Task: estimate the r²SCAN with independent particles and HSE06's gap, at 589 nm result for Li8Ca5MgSi4N12 in P2/m (gap: HSE06, wavelength: 589, thickness: 500).
Answer: refractive index at 589 nm (for photon energies below the direct gap) 2.12 and optical birefringence at λ = 589 nm (provided ħω is below the direct bandgap) 0.055

Task: estimate the r²SCAN with independent particles and G0W0's gap, at 589 nm result for tetragonal MgZnO2 in I4_1/amd, tetragonal (gap: G0W0, wavelength: 589, thickness: 500).
Answer: refractive index at 589 nm (for photon energies below the direct gap) 1.86 and optical birefringence at λ = 589 nm (provided ħω is below the direct bandgap) 0.025

Q: What does r²SCAN+rVV10 with independent particles and HSE06's gap, at 589 nm give for TiSn5O12 in P2/c (gap: HSE06, wavelength: 589, thickness: 500)?
A: The refractive index at 589 nm (for photon energies below the direct gap) is 2.07 and the optical birefringence at λ = 589 nm (provided ħω is below the direct bandgap) is 0.045.

Task: estimate the r²SCAN+rVV10 with independent particles and HSE06's gap, at 589 nm result for monoclinic Mg5Cd3Hf4O16 in C2, monoclinic (gap: HSE06, wavelength: 589, thickness: 500).
Answer: refractive index at 589 nm (for photon energies below the direct gap) 1.92 and optical birefringence at λ = 589 nm (provided ħω is below the direct bandgap) 0.009